Computed values

Compound, Symmetry, Case, Functional, Remark, Result
PbAgLi2, F-43m, -, r²SCAN + Boltzmann transport with electron-phonon scattering, this method missed its lab check, "ρph(295 K) 12.3 μΩ-cm; carrier mean free path of the electrons at 295 K, as the ρλ product over the electron-phonon resistivity 10.4 nm"
amorphous In-Ga-Zn oxide (In:Ga:Zn = 3:1:1), -, "O atom (neighbours In at 2.09 Å (which has 5 O), In at 2.12 Å (5 O), In at 2.12 Å (5 O); 2.35 Å from the defect) at an O vacancy (charge 0; the missing O was bonded to 3 In and 1 Ga; nearest metals In at 1.7 Å, Ga at 1.7 Å, In at 2.6 Å, In at 2.8 Å and In at 3.5 Å)", r2SCAN meta-GGA, not checked against measurements; a learned potential made the glass; with the core hole its sign may differ, "initial-state O 1s core-level shift (CLS) from the mean O binding energy in the defect-free film 0.11 eV; O 1s binding energy shift in the initial-state approximation, relative to the same atom without the defect 0.51 eV"